Compound  Symmetry  System  Theory  Remark  Result  experiment
xifengite (Fe₅Si₃)  -  silicon-site niobium (Nb_Si), 1 in 12  r2SCAN  doubtful: the cells may differ in a second way, such as a distortion that only some of them made, so their differences needn't come from the stated change  a 6.768 Å; c-axis lattice parameter 4.687 Å; mean dopant–neighbour distance over the 11 closest atoms 2.576 Å; relative change in mean atomic volume 2.856 %  -
chromium phosphide (CrP)  C2/c, no. 15  -  r2SCAN  -  a 3.007 Å; lattice constant b 7.953 Å; c-axis lattice parameter 3.909 Å; mass density 5.896 g/cm^3; average nearest-neighbor distance ⟨dNN⟩ 2.244 Å; mean interatomic distance between phosphorus and its 9 nearest neighbouring atoms 2.403 Å  CrP (Pnma): density 5.484 g/cm³ (X-ray)
Ta₂W₂MoN₅  P6̄m2, no. 187  tantalum-site hafnium (Hf_Ta), 1 in 8  r2SCAN  -  a 2.902 Å; mean dopant–neighbour distance over the 6 closest atoms 2.246 Å  -
FrK₂F₃  P3̄m1, no. 164  francium-site cesium (Cs_Fr), 1 in 9  r2SCAN  -  a 3.962 Å; c-axis lattice parameter 9.697 Å; mean dopant–neighbour distance over the 6 closest atoms 2.970 Å; relative change in mean atomic volume -0.334 %  -
Zr₄N₃  Cmmm, no. 65  -  r2SCAN  -  a 6.479 Å; lattice constant b 9.164 Å; c-axis lattice parameter 3.266 Å; mass density 6.970 g/cm^3; average nearest-neighbor distance ⟨dNN⟩ 2.264 Å; mean interatomic distance between nitrogen and its 6 nearest neighbouring atoms 2.283 Å  -
Mo2O3  R-3c  -  r2SCAN  -  a 4.647 Å; c-axis lattice parameter 16.78 Å; mass density 7.616 g/cm^3; average nearest-neighbor distance ⟨dNN⟩ 2.049 Å; separation of the closest pair of atoms 2.049 Å  -
ordered Cd₀.₂Hg₀.₄Zn₀.₄S  R3m, no. 160  -  HSE06  -  a 4.029 Å; c-axis lattice parameter 49.94 Å; mass density 5.710 g/cm^3; average nearest-neighbor distance ⟨dNN⟩ 2.443 Å; separation of the closest pair of atoms 2.340 Å  -
HfZrTiNi₄As₄  Pm, no. 6  -  r2SCAN  -  a 6.293 Å; lattice constant b 3.757 Å; c-axis lattice parameter 7.163 Å; mass density 8.355 g/cm^3; average nearest-neighbor distance ⟨dNN⟩ 2.449 Å; β (conventional cell) 90.06 deg  -